Simulation summary

formula, space group, case, functional, shortest Cl-Al distance [Å], shortest Cl-Ru distance [Å], distance of Cl from the nearest ideal Al site [Å], length of Cl's hop [Å]
ruthenium aluminide (RuAl), Pm-3m, "interstitial Cl (Cl_i) diffusion, highest saddle point along the three-dimensional migration path, Cl adjacent to 3 Al and 2 Ru", r²SCAN, 2.09, 2.16, 1.52, 2.11